DFT results

TaN in P$\bar{6}$m2, no. 187, free-standing (0001) slab, 1.3 nm thick,, conduction along [11$\bar{2}$0] at 300 K, decomposed by atomic-sphere projection, ordered array of 6.7 oxygen adatoms per nm² on the upper face of 9 atomic layers ending in tantalum on both sides
functional: r²SCAN
remark: a slightly lower magnetic state may exist
layer-resolved ballistic conductance fraction (layer 6 from the top, N plane): 0.3 %
layer-resolved ballistic conductance fraction (layer 7 from the top, Ta plane): 5.1 %
layer-resolved ballistic conductance fraction (layer 8 from the top, N plane): 2.1 %
layer-resolved ballistic conductance fraction (layer 9 from the top, Ta plane): 48.7 %

NiAl in Pm$\bar{3}$m, no. 221, free-standing [100] nanowire (d = 2.33 nm), 104 atoms/cell, cell formula Al$_{52}$Ni$_{52}$, 300 K, I ∥ wire axis, site-projected within atomic spheres
functional: r²SCAN
ballistic conductance projected onto the under-coordinated atoms, normalised to the total: 44.0 %

Ni$_2$Al$_3$ in P$\bar{3}$m1, no. 164, free-standing (10$\bar{1}$0) slab, 1.8 nm thick,, conduction along [1$\bar{2}$10] at 300 K, decomposed by atomic-sphere projection, 16 layers of atoms, each face ending in aluminum
functional: r²SCAN
layer-resolved ballistic conductance fraction (layer 1 from the top, Al plane): 1.3 %
layer-resolved ballistic conductance fraction (layer 2 from the top, mixed Al–Ni plane): 7.4 %
layer-resolved ballistic conductance fraction (layer 3 from the top, mixed Al–Ni plane): 8.9 %
layer-resolved ballistic conductance fraction (layer 4 from the top, Al plane): 0.8 %
layer-resolved ballistic conductance fraction (layer 5 from the top, mixed Al–Ni plane): 10.2 %
layer-resolved ballistic conductance fraction (layer 6 from the top, mixed Al–Ni plane): 10.5 %

Ag in Fm$\bar{3}$m, no. 225, free-standing (111) slab, 0.71 nm thick,, 3 atomic layers thick, top surface covered by an ordered oxygen overlayer at 6.9 atoms nm⁻², T = 300 K, current ∥ [10$\bar{1}$], from atomic-sphere projections
functional: r²SCAN
remark: magnetic here, unlike the bulk, perhaps spuriously
fraction of the ballistic conductance carried by the adsorbed O atoms: 13.3 %
ballistic conductance projected onto layer 1 from the top, normalized to the total: 23.0 %
ballistic conductance projected onto layer 2 from the top, normalized to the total: 31.5 %
ballistic conductance projected onto layer 3 from the top, normalized to the total: 32.2 %

RuAl in Pm-3m, free-standing 1.04 nm thick (100) film, 7 atomic layers, both faces Al-terminated, with 5.6 H atoms/nm² adsorbed in an ordered layer on the top face, 300 K, current along [010], by projection on atomic spheres
functional: r²SCAN
layer-resolved ballistic conductance fraction (layer 5 from the top, Al plane): 0.8 %

Ir in Fm$\bar{3}$m, no. 225, free-standing (111) slab, 5.12 nm thick,, 23 atomic layers thick, [10$\bar{1}$] transport at 300 K, states projected onto atom-centered spheres
functional: r²SCAN
ballistic conductance projected onto layer 7 from the top, normalized to the total: 4.2 %
ballistic conductance projected onto layer 8 from the top, normalized to the total: 4.2 %
ballistic conductance projected onto layer 9 from the top, normalized to the total: 4.3 %
ballistic conductance projected onto layer 10 from the top, normalized to the total: 4.3 %
ballistic conductance projected onto layer 11 from the top, normalized to the total: 4.3 %
ballistic conductance projected onto layer 12 from the top, normalized to the total: 4.2 %